| compound | space group | case | functional | result |
|---|---|---|---|---|
| Zn<sub>3</sub>Al<sub>2</sub>Se<sub>6</sub> | R3 | holes in the valence band | HSE06 + spin-orbit coupling | Seebeck coefficient at 300 K (doping 1e+18 per cm³) 544 μV/K; Seebeck coefficient at 300 K (doping 1e+19 per cm³) 348 μV/K; Seebeck coefficient at 300 K (doping 1e+20 per cm³) 166 μV/K; Seebeck coefficient at 300 K (doping 1e+21 per cm³) 52 μV/K |
| antifluorite disodium selenide | Fm-3m | absolute temperature 300 K | r²SCAN+rVV10 | lattice thermal conductivity 5.5 W/(m K); isotopically pure lattice thermal conductivity 5.6 W/(m K); lattice thermal conductivity in 100 nm grains 4.0 W/(m K); lattice thermal diffusivity 3.6 mm²/s; isochoric heat capacity 1.55 MJ/(m³ K); heat capacity weighted anharmonic linewidth percent of frequency 1.8 |